Fe-Co compound Fe2Co (space group I4/mmm), neutral cobalt antisite on the iron site (Co_Fe), 27-atom supercell | r²SCAN | mean outward shift of the defect site's first shell of neighbours -0.010 Å | largest shift of a host atom 0.011 Å
Ti-Fe-Rh compound TiFe2Rh (space group F-43m), (110)-oriented surface, 4.2 Å thick film | PBEsol+SOC (remark: doubtful) | density of states within about 0.2 eV of the Fermi level 0.967 states/eV per atom | largest spin moment on one atom 2.713 μB | largest orbital moment on one atom, in size 0.055 μB
La4GeSb (space group P2_1/m) | GGA-PBEsol (remark: doubtful: it relaxed to a cell whose proportions differ from the given one's by over 8%) | volume 31 Å³/atom
Cs5HF4 (space group I4/m) | PET-MAD-S 1.6 (machine-learned potential) | shear modulus (Hill average) 10.88 GPa | Young's modulus (Hill average) 27.70 GPa | elastic constant C11 41.55 GPa | elastic constant C12 12.25 GPa | elastic constant C13 7.90 GPa | elastic constant C33 44.11 GPa
CeRuAsO (space group P4/nmm), (100)-oriented surface, 4.1 Å thick film | GGA-PBEsol | density of states within about 0.2 eV of the Fermi level 1.358 states/eV per atom | spin polarisation near the Fermi level 13.99 % | largest spin moment on one atom 0.179 μB
YbHg2, (11-20) film, about 10 Å thick | DFT-LDA (remark: doubtful) | density of states within about 0.2 eV of the Fermi level 0.727 states/eV per atom
La4AsTe7 (space group P-4m2), neutral arsenic self-interstitial (As_i), 24-atom supercell, elemental reference states | PET-OMAD-S (machine-learned potential) (remark: doubtful: the cell's symmetry or starting geometry may have kept it from a lower structure) | defect formation energy 1.9 eV
Au4In3Sb3 (space group P3m1), neutral Au vacancy (site 4 of 4), 30-atom cell | DFT-LDA | density of states within about 0.4 eV of the Fermi level 0.381 states/eV per atom
Mg-Zr-Ni compound MgZr3Ni8 (space group Cm), neutral magnesium antisite on the zirconium site (Mg_Zr) (next to 1 Mg, 12 Ni and 3 Zr), 36-atom supercell | DFT-LDA | density of states within about 0.4 eV of the Fermi level 0.834 states/eV per atom
scandium iridium rhodium boride Sc2Ir3Rh3B4 (space group P2/m), gold-on-rhodium substitution (Au_Rh) (site 1 of 3), sublattice concentration 1/6 | BEEF-vdW | density of states within about 0.4 eV of the Fermi level 0.403 states/eV per atom
Pd-Au-Cu compound Pd4Au2Cu5 (space group C2/m), (100)-oriented surface, 12.8 Å thick film | r²SCAN+SOC | work function 4.7 eV
Pt-Ni compound Pt2Ni (space group I4/mmm), (001)-oriented surface, 22.0 Å thick film | rVV10 | net moment 0.5 μB/atom
Au-Ag-In compound Au4Ag5In (space group C2/m), (100)-oriented surface, 7.2 Å thick film | HSE | calculated band gap 0.0 eV
GaGe2Bi (space group I-42d), antimony-on-germanium substitution (Sb_Ge), sublattice concentration 1/16 | MACE-MPA-0 (machine-learned potential) | substitution energy -0.1 eV
MgCd3HgSeTe4 (space group Cm) | HSE | mean distance from Cd to its 4 nearest neighbours 2.808 Å | mean distance from Mg to its 4 nearest neighbours 2.790 Å
barium manganese iron phosphide BaMnFeP2, (100) film, about 8 Å thick, with vanadium in place of the outermost manganese | HSE | calculated band gap 0.0 eV